First-principles data

Calculations on tetragonal Y-Pd-Au compound YPd$_2$Au (No. 123) with r2SCAN meta-GGA yield a field gradient Vzz (Y) of 1.29 ×10²¹ V/m², a field gradient's asymmetry (Y) of 0.00, a field gradient Vzz (Pd) of -9.05 ×10²¹ V/m², a field gradient's asymmetry (Pd) of 0.19, a quadrupole coupling size (Pd) of 144 MHz and a highest NQR line (Pd) of 43.0 MHz.
Calculations on hexagonal cerium cobalt phosphide Ce$_2$Co$_{12}$P$_7$ (No. 174) with r2SCAN meta-GGA yield a log moment slope with log volume of 1.99 and a hydrostatic bulk modulus of 201 GPa.
With HSE06 hybrid DFT, we obtain for KAgInF6 (No. 5) a sizes of the largest moments within atomic spheres (Ag) of 0.64 μB.
With r²SCAN shifted to the HSE06 gap, we obtain for Sm2EuBeO5 (P21/c) a refractive index at 589 nm (along b) of 2.13, a refractive index at 589 nm (nearly perpendicular to the ab plane) of 2.14 and a refractive index at 589 nm (at 3° from a) of 2.18.
Calculations on tetragonal strontium copper gold antimonide Sr$_2$Cu$_3$AuSb$_4$ (No. 115) with r2SCAN meta-GGA yield a plasma frequency of 4.42 eV, a rms Fermi velocity of 7.46 ×10⁵ m/s, a resistivity times mean free path of 20.5 ×10⁻¹⁶ Ω m², a lowest plasma frequency of 2.41 eV, a highest plasma frequency of 5.14 eV and a resistivity times mean free path along best axis of 15.5 ×10⁻¹⁶ Ω m².
Calculations on orthorhombic silver chromium fluoride AgCrF$_7$ (No. 62) with HSE06 hybrid DFT yield a calculated least direct gap of 2.39 eV.
Calculations on rhombohedral Fe-Ir-Pd compound FeIr$_2$Pd (No. 160) with HSE06 hybrid DFT yield a calculated band gap of 0.00 eV.
With r²SCAN+rVV10 shifted to the HSE06 gap, we obtain for trigonal sodium thallium aluminum bromide NaTl$_2$AlBr$_6$ (No. 164) an onset of direct absorption at 1 per μm of 4.83 eV, a calculated onset above band gap of 0.48 eV, an onset of direct absorption at 10 per μm of 5.09 eV, a direct absorption at 589 nm of 0.00 per μm and an efficiency of an ideal solar cell 0.5 μm thick by direct absorption of 0.0 %.
With r²SCAN+rVV10 shifted to the HSE06 gap, we obtain for AcMg3P3 (R-3) a calculated onset above band gap of 0.43 eV, an onset of direct absorption at 10 per μm of 2.68 eV, a direct absorption at 589 nm of 0.00 per μm and an efficiency of an ideal solar cell 0.5 μm thick by direct absorption of 11.2 %.
Calculations on tetragonal La-Cu-Ag-Sn compound LaCuAgSn$_2$ (No. 119) with r2SCAN meta-GGA yield an electrons per atom (filled shells, La 5d) of 2.2, a band centre from the Fermi level (filled shells, La 5d) of -2.18 eV, an electrons per atom (filled shells, La 4f) of 0.2, a band centre from the Fermi level (filled shells, La 4f) of -1.46 eV, an electrons per atom (filled shells, Cu 3d) of 9.8 and a band centre from the Fermi level (filled shells, Cu 3d) of -3.02 eV.
With r²SCAN+rVV10, we obtain for Ba5La3S8 (R-3m) a calculated band gap of 0.00 eV.
With r2SCAN meta-GGA, we obtain for BaOs(PO4)2 (C2/m) an electron effective mass of 9.40 electron masses.
Calculations on Y5ScN6 (C2/m) with r2SCAN meta-GGA yield an elastic constant (C46) of -4.9 GPa.
Calculations on orthorhombic magnesium niobium sulfide MgNb$_2$S$_4$ (No. 58) with r2SCAN meta-GGA yield an elastic constant (C11) of 204 GPa, an elastic constant (C12) of 47.2 GPa, an elastic constant (C13) of 57.9 GPa, an elastic constant (C22) of 147 GPa, an elastic constant (C23) of 44.6 GPa and an elastic constant (C33) of 206 GPa.
Calculations on hexagonal Sc-Bi compound ScBi (No. 194) with r²SCAN+rVV10 yield a volume of 27.3 Å³ per atom.
With r²SCAN+U shifted to the HSE06 gap, we obtain for cubic AmFeKO$_6$Sr (No. 216) a refractive index at long wavelengths of 2.57, an electronic permittivity of 6.58, a refractive index at 589 nm of 2.39, an onset of direct absorption at 1 per μm of 1.84 eV, a calculated onset above band gap of 0.22 eV and an onset of direct absorption at 10 per μm of 1.85 eV.